Computed values

formula  space group  case  method  remark  effective mass of electrons [mₑ]
Zn4As5P3  No. 1  -  DFT-HSE06  -  0.47
GaAuSe2  No. 121  -  r2SCAN+D3(BJ)-ATM+SOC  -  0.49
In2TeSe  No. 164  freestanding sheet, 1 layer  TASK  -  0.23
Ga2In3P5  No. 44  -  TASK  -  0.14
FeGeOSe  No. 29  -  DFT-r2SCAN  not the ground state  0.91
HfSiO4  No. 141  -  OFR2  doubtful  3.22
CoTeMoO6  No. 18  -  r2SCAN+rVV10  not the ground state; doubtful  1.86
In3AlAsSb3  No. 8  -  OFR2  doubtful: the gap is so narrow that the bands may be inverted  0.03
W4ZrHfO16  No. 12  -  rev-vdW-DF2  -  0.83
AlGaMgSe3Te  No. 1  -  SCAN+rVV10  doubtful: the cell isn't fully relaxed  0.24
MgCd2CuO4  Cmmm  -  DFT-PBEsol  doubtful: the gap is so narrow that the bands may be inverted  2.56
SnGe3S4Se4  No. 16  -  mBJ  -  0.65
TaNa2CsSeS3  No. 8  -  DFT-PBEsol  -  1.01
SnGeO3  No. 148  freestanding sheet, 2 layers  r2SCAN+rVV10  -  0.71
Hf3S5Te  No. 157  -  rVV10  -  0.59
InAl4P2Sb3  No. 44  -  DFT (LDA)  -  0.13
Fr2GeAs2  No. 72  -  DFT-PBEsol  -  0.14
MgCdZn4P4  C2/m  -  DFT-r2SCAN  doubtful: the gap is so narrow that the bands may be inverted  0.21
MgI2  No. 166  freestanding sheet, 2 layers  DFT (LDA)  -  0.39
Ge8S3Se3Te2  Cm  -  rVV10  doubtful  0.28
BaSb2AlGaO7  No. 146  -  DFT-PBEsol  -  0.90
W2Se3Te  P2/m  sheet, 2 layers  rVV10  doubtful  0.52
ZrSnBr6  No. 12  -  MGGAC  doubtful  1.17
ScLiI4  No. 12  -  DFT (LDA)  doubtful  1.16